First-principles data

1. amorphous indium gallium oxide with an atomic In:Ga ratio of 1:2, O atom (bonded to 2 In and 1 Ga at 1.89 to 2.02 Å), non-defective cell, melt-quench realization 5: LAK on r²SCAN geometries (remark: such values missed their lab check; a learned potential made the glass) C_Q (e²qQ/h) of ¹⁷O 5.56 MHz
2. amorphous indium gallium oxide with an atomic In:Ga ratio of 1:1, O atom (bonded to 1 In and 3 Ga; 3.52 Å from the defect) at interstitial H (charge -1; as a hydroxyl; nearest metals Ga at 2.4 Å, In at 2.7 Å, In at 2.8 Å, Ga at 3.0 Å and Ga at 3.1 Å): r²SCAN (remark: such values missed their lab check; a learned potential made the glass; it may ionize in a larger cell; metals trap two of the electrons, and in HSE06 such forms are almost never as stable as charge +1; the sign means little, as η is near 1) C_Q (e²qQ/h) of ¹⁷O -3.64 MHz, EFG asymmetry parameter η 0.94
3. amorphous indium zinc oxide with an atomic In:Zn ratio of 2:1, O atom (bonded to 2 In and 2 Zn; to 1 In and 3 Zn without the defect; 3.07 Å from the defect) at interstitial H (charge -1; as a hydroxyl; nearest metals Zn at 2.5 Å, Zn at 2.7 Å, In at 2.7 Å, In at 3.0 Å and In at 3.0 Å): HSE06 on r²SCAN geometries (remark: such values missed their lab check; a learned potential made the glass; the structure isn't a minimum in HSE06; it may ionize in a larger cell; metals trap two of the electrons, and in HSE06 such forms are almost never as stable as charge +1; includes a lasting rearrangement of the glass) C_Q (e²qQ/h) of ¹⁷O -2.17 MHz
4. amorphous phase of In-Ga-Zn-O with 3:2:1 cation stoichiometry, O atom (bonded to 3 In; 3.18 Å from the defect) at an O vacancy (charge +2; the missing O was bonded to 3 In and 1 Ga; nearest metals In at 2.3 Å, In at 2.4 Å, Ga at 2.4 Å, In at 2.5 Å and Ga at 3.7 Å): r²SCAN (remark: such values missed their lab check; a learned potential made the glass) C_Q (e²qQ/h) of ¹⁷O 4.83 MHz, EFG asymmetry parameter η 0.54
5. amorphous indium gallium oxide with an atomic In:Ga ratio of 2:1, O atom (bonded to 2 In and 2 Ga; 2.93 Å from the defect) at an O vacancy holding one H (charge +1; as H on metal; the missing O was bonded to 4 In; nearest metals In at 2.2 Å, In at 2.2 Å, In at 2.5 Å, In at 2.6 Å and Ga at 3.6 Å): LAK on r²SCAN geometries (remark: such values missed their lab check; a learned potential made the glass) C_Q (e²qQ/h) of ¹⁷O 3.09 MHz
6. amorphous In-Ga oxide (In:Ga = 1:5), O atom (of a hydroxyl; neighbours Ga at 2.19 Å (which has 6 O), In at 2.25 Å (5 O), In at 2.31 Å (6 O); H at 0.971 Å; 0.97 Å from the defect) at interstitial H (charge +1; as a hydroxyl; nearest metals Ga at 2.5 Å, In at 2.6 Å, Ga at 2.6 Å, In at 2.6 Å and Ga at 2.7 Å): r²SCAN (remark: such values missed their lab check; a learned potential made the glass) C_Q (e²qQ/h) of ¹⁷O -6.16 MHz, EFG asymmetry parameter η 0.38
7. amorphous InGaZnO4 (a-InGaZnO4), O atom (bonded to 1 In, 1 Ga and 1 Zn; 2.87 Å from the defect) at an O vacancy with one H 3.5 Å away (charge -1; as H on metal; the missing O was bonded to 3 In and 1 Ga; the metals nearest to the vacant site are In at 1.6 Å, In at 1.8 Å, In at 2.2 Å, Zn at 3.5 Å and Ga at 3.6 Å): LAK on r²SCAN geometries (remark: such values missed their lab check; a learned potential made the glass; metals trap two of the electrons, and in HSE06 such forms are almost never as stable as charge +1) C_Q (e²qQ/h) of ¹⁷O 3.53 MHz
8. amorphous gallium zinc oxide with an atomic Ga:Zn ratio of 5:1, O atom (bonded to 3 Ga; 3.17 Å from the defect) at interstitial H (charge -1; as H on metal; nearest metals Ga at 1.5 Å, Zn at 2.2 Å, Ga at 2.7 Å, Ga at 3.0 Å and Ga at 3.3 Å): LAK on r²SCAN geometries (remark: such values missed their lab check; a learned potential made the glass; usually not the lowest form at this charge; includes a lasting rearrangement of the glass) C_Q (e²qQ/h) of ¹⁷O 3.95 MHz
9. amorphous In-Ga-Zn oxide (In:Ga:Zn = 1:1:2), O atom (bonded to 3 In and 1 Zn; 2.77 Å from the defect) at an O vacancy (charge +2; the missing O was bonded to 2 In and 2 Zn; nearest metals Zn at 2.3 Å, In at 2.3 Å, In at 2.4 Å, Zn at 2.9 Å and Zn at 3.2 Å): HSE06 on r²SCAN geometries (remark: such values missed their lab check; a learned potential made the glass; includes a lasting rearrangement of the glass) C_Q (e²qQ/h) of ¹⁷O 1.11 MHz
10. amorphous gallium zinc oxide with an atomic Ga:Zn ratio of 1:1, O atom (bonded to 3 Ga and 1 Zn; 2.91 Å from the defect) at an O vacancy (charge 0; the missing O was bonded to 1 Ga and 3 Zn; nearest metals Zn at 1.6 Å, Zn at 1.6 Å, Zn at 1.9 Å, Ga at 2.2 Å and Ga at 3.2 Å): LAK on r²SCAN geometries (remark: such values missed their lab check; a learned potential made the glass) C_Q (e²qQ/h) of ¹⁷O 2.78 MHz
11. amorphous In-Ga-Zn oxide (In:Ga:Zn = 2:3:1), O atom (bonded to 1 In and 2 Ga; 2.74 Å from the defect) (the higher in coupling of 2 such) at interstitial H (charge -1; as H on metal; nearest metals In at 1.9 Å, In at 2.0 Å, Ga at 3.0 Å, Ga at 3.2 Å and In at 3.4 Å): r²SCAN (remark: such values missed their lab check; a learned potential made the glass; the structure isn't a minimum in HSE06; usually not the lowest form at this charge) C_Q (e²qQ/h) of ¹⁷O 5.49 MHz, EFG asymmetry parameter η 0.12
12. amorphous Ga-Zn oxide (Ga:Zn = 1:5), O atom (bonded to 4 Zn; 3.91 Å from the defect) at interstitial H (charge +1; as a hydroxyl; nearest metals Zn at 2.4 Å, Ga at 2.5 Å, Zn at 2.6 Å, Zn at 2.6 Å and Zn at 2.8 Å): r²SCAN (remark: such values missed their lab check; a learned potential made the glass; includes a lasting rearrangement of the glass; the sign means little, as η is near 1) C_Q (e²qQ/h) of ¹⁷O -2.33 MHz, EFG asymmetry parameter η 0.97